Computed values

Within r²SCAN molecular dynamics, one impact of a neutral 15 eV Ar atom on rearranged form of amorphous Al2O3 with F (incident along the normal, aimed at a point 0.1 Å from the middle of the widest gap between the top atoms, on a line that passes 0.39 Å from Al 1.4 Å below the top and 1.55 Å from O 0.9 Å below the top, slab at 0 K, depths below the host's highest atom, negative above it) (remark: one trajectory, not a mean; a learned potential made the glass) is found to have an instantaneous projectile kinetic energy (t = 71.8 fs) of 1.72 eV, an instantaneous projectile kinetic energy (t = 92.3 fs) of 1.91 eV and an instantaneous projectile kinetic energy (t = 114.8 fs) of 1.92 eV.

One impact of a neutral 25 eV Kr atom on amorphous SiO2 with 4.1 Si-CH3 per nm² (incident along the normal, on a line that passes 0.98 Å from H 1.2 Å above the top and 1.54 Å from H 1.4 Å above the top, slab at 0 K, depths below the host's highest atom, negative above it) was studied in r²SCAN molecular dynamics (remark: the total energy wasn't well conserved; one trajectory, not a mean; a learned potential made the glass), where its instantaneous projectile kinetic energy (t = 1.3 fs) equals 25.00 eV, its instantaneous projectile kinetic energy (t = 10.3 fs) equals 24.70 eV, its instantaneous projectile kinetic energy (t = 19.3 fs) equals 23.02 eV, its instantaneous projectile kinetic energy (t = 28.3 fs) equals 19.30 eV, its instantaneous projectile kinetic energy (t = 35.8 fs) equals 15.80 eV and its instantaneous projectile kinetic energy (t = 38.8 fs) equals 14.48 eV.

One impact of a neutral 15 eV Ar atom on bare GaN(10-10) (incident along the normal, on a line that passes 1.79 Å from N at the top and 1.80 Å from Ga 0.3 Å below the top, slab at 0 K, depths below the host's highest atom, negative above it) was studied in r²SCAN molecular dynamics (remark: one trajectory, not a mean), where its instantaneous projectile kinetic energy (t = 63.2 fs) equals 1.53 eV, its instantaneous projectile kinetic energy (t = 79.8 fs) equals 3.57 eV, its instantaneous projectile kinetic energy (t = 93.9 fs) equals 4.13 eV, its instantaneous projectile kinetic energy (t = 107.9 fs) equals 4.23 eV and its instantaneous projectile kinetic energy (t = 121.9 fs) equals 4.23 eV.

One impact of a neutral 25 eV Ar atom on bare amorphous InGaZnO4 (incident along the normal, aimed at a point 0.1 Å from the middle of the widest gap between the top atoms, on a line that passes 1.13 Å from O 1.8 Å below the top and 1.83 Å from Zn 2.4 Å below the top, slab at 0 K, at the moment of the greatest force on the projectile) was studied in r²SCAN molecular dynamics (remark: the total energy wasn't well conserved; one trajectory, not a mean; a learned potential made the glass), where its E_kin of the projectile equals 0.73 eV.

Within r²SCAN molecular dynamics, one impact of a neutral 75 eV Ar atom on initially clean Si(100)-p(2×2) buckled-dimer surface with F at a coverage of 13.5 × 10¹⁴ cm⁻² (polar angle 0°, aim offset 0.1 Å from the middle of the largest open gap between the top atoms, incoming line 1.44 Å from F (0.5 Å below top) and 0.89 Å from Si (3.5 Å below top), 0 K substrate, depths below the host's highest atom, negative above it) (remark: one trajectory, not a mean) is found to have an instantaneous projectile kinetic energy (t = 21.5 fs) of 65.69 eV, an instantaneous projectile kinetic energy (t = 25.1 fs) of 62.68 eV, an instantaneous projectile kinetic energy (t = 32 fs) of 19.44 eV, an instantaneous projectile kinetic energy (t = 49.4 fs) of 3.48 eV, an instantaneous projectile kinetic energy (t = 166.3 fs) of 0.94 eV and an instantaneous projectile kinetic energy (t = 343.3 fs) of 0.12 eV.

Within r²SCAN molecular dynamics, one impact of a neutral 50 eV Ar atom on bare Ru(0001) surface (incidence: normal, impact parameters: 1.49 Å and 1.54 Å (two first-layer Ru atoms), slab temperature: 0 K, depth origin: topmost host atom, positive downward) (remark: one trajectory, not a mean) is found to have an instantaneous projectile kinetic energy (t = 0.8 fs) of 50.03 eV, an instantaneous projectile kinetic energy (t = 5 fs) of 49.96 eV, an instantaneous projectile kinetic energy (t = 9.2 fs) of 49.60 eV, an instantaneous projectile kinetic energy (t = 13.4 fs) of 48.14 eV, an instantaneous projectile kinetic energy (t = 17.8 fs) of 42.41 eV and an instantaneous projectile kinetic energy (t = 22.7 fs) of 27.41 eV.

Within r²SCAN molecular dynamics, one impact of a neutral 50 eV Ar atom on pristine (100)-oriented Si0.5Ge0.5 surface with p(2×2)-ordered asymmetric dimers (incidence at 55° to the normal, projectile path 1.65 Å from Ge at the surface top and 1.99 Å from Ge 1.5 Å under the surface top, 0 K slab, depths from the highest atom of the host, negative above it) (remark: one trajectory, not a mean) is found to have an instantaneous projectile kinetic energy (t = 121.2 fs) of 34.95 eV.

Within r²SCAN molecular dynamics, one impact of a neutral 25 eV Ar atom on bare MgO(100) surface (along the surface normal, aimed 0.1 Å off the outermost atom (O), line of flight 0.09 Å from O at the top and 0.10 Å from Mg 2.1 Å down from the top, substrate at 0 K, depths positive below the host's highest atom, negative above) (remark: the total energy wasn't well conserved; one trajectory, not a mean) is found to have an instantaneous projectile kinetic energy (t = 59.8 fs) of 1.54 eV, an instantaneous projectile kinetic energy (t = 81.1 fs) of 2.37 eV, an instantaneous projectile kinetic energy (t = 98.6 fs) of 2.73 eV, an instantaneous projectile kinetic energy (t = 116.4 fs) of 3.16 eV, an instantaneous projectile kinetic energy (t = 131.4 fs) of 3.51 eV and an instantaneous projectile kinetic energy (t = 146.4 fs) of 3.59 eV.